Within r²SCAN+rVV10, the reaction O-H* + O-SiH(NMe2)2* → (O)2SiH(NMe2)* + HNMe2 (later ligand exchange; following O-H* + SiH(NMe2)3 → O-SiH(NMe2)2* + HNMe2; the grafted Si is bonded to one O of the surface) on hydroxylated monoclinic HfO2(001) surface bearing 7.6 bridging OH per nm² (1.06 nm² supercell) is found to have an energy of the slab's highest occupied state with respect to vacuum after reaction and desorption of any gaseous byproduct of -6.13 eV, a vacuum-referenced LUMO level of the slab after the step and desorption of any gaseous product of -1.72 eV and a difference in surface-normal dipole per cell, reacted surface without any gaseous product minus the step's starting surface (positive towards the vacuum) of -0.03 e Å.

Within r²SCAN+rVV10, the reaction O-Si(NCO)3* + H2O → O-Si(NCO)2(OH)* + HNCO (co-reactant's ligand exchange; following O-H* + Si(NCO)4 → O-Si(NCO)3* + HNCO; the grafted Si is bonded to one O of the surface) on α-cristobalite SiO2(101) surface with 4.9 single silanol groups/nm² (1.63 nm² supercell) is found to have an energy of the slab's highest occupied state with respect to vacuum after reaction and desorption of any gaseous byproduct of -7.93 eV, a vacuum-referenced LUMO level of the slab after the step and desorption of any gaseous product of -1.53 eV and a difference in surface-normal dipole per cell, reacted surface without any gaseous product minus the step's starting surface (positive towards the vacuum) of 0.05 e Å.

The reaction N-SiH(NH2)2* + NH3 → N-Si(NH2)3* + H2 (co-reactant's ligand exchange; following N-H* + SiH2Cl2 → N-SiH2Cl* + HCl and then N-SiH2Cl* + NH3 → N-SiH2(NH2)* + HCl and then N-SiH2(NH2)* + NH3 → N-SiH(NH2)2* + H2; the grafted Si is bonded to one NH of the surface) on β-Si3N4(0001) with respective NH2 and NH surface densities of 6.0 and 6.0 nm⁻² (1.50 nm² supercell) was studied in r²SCAN+rVV10, where its energy of the slab's highest occupied state with respect to vacuum after reaction and desorption of any gaseous byproduct equals -4.41 eV, its vacuum-referenced LUMO level of the slab after the step and desorption of any gaseous product equals -0.74 eV and its difference in surface-normal dipole per cell, reacted surface without any gaseous product minus the step's starting surface (positive towards the vacuum) equals 0.14 e Å.

Within r²SCAN+rVV10, the etch step *NH + HI(g) → I (held as an anion, near the surface but with no covalent bond to it) + *NH-H (HI splitting its H-I bond) on AlN(10-10) with all top-layer Al and N atoms singly terminated by NH2 and H, respectively (0.93 nm² surface cell) is found to have a slab valence band maximum (VBM) including surface states, relative to vacuum, before reaction of -5.28 eV and a LUMO level of the slab before the etch step (E_vac = 0) of -1.14 eV.